* amorphous SiO$_{2}$ with 4.1×10¹⁴ OH/cm², reaction O-H* + HfCpCl3 → O-HfCl3* + CpH (HfCpCl3 = trichloro(cyclopentadienyl)hafnium) at a full inhibitor layer of (dimethylamino)trimethylsilane (bound by SiMe3(NMe2) + H* → SiC3H9* + C2H7N; 2.8 per nm²), 1.45 nm² supercell, gas pressure 10 Pa: transition-state theory on ωB97M-V//r2SCAN+rVV10 (remark: not checked against measurements; a higher saddle may lie on the way; one patch of a glass that a learned potential made; the slab has a lower form; with estimated vibrations) log10 of the first-order rate constant for reaction of the adsorbed species, in s⁻¹, at 250 °C -15.7
* a-Si$_{3}$N$_{4}$ (F: 4.3 nm⁻², NH: 4.3 nm⁻²), reaction F* + Hf(NMe2)4 → NMe2* + HfF(NMe2)3 (Hf(NMe2)4 = tetrakis(dimethylamido)hafnium), 1.16 nm² supercell, gas pressure 10 Pa: transition-state theory on rev-vdW-DF2//r2SCAN+rVV10 (remark: this method missed its lab check on sticking probabilities; its edge-sharing tetrahedra may be unusually reactive; one patch of a glass that a learned potential made; the slab has a lower form; with estimated vibrations) log10 of the first-order rate constant for reaction of the adsorbed species, in s⁻¹, at 250 °C 2.9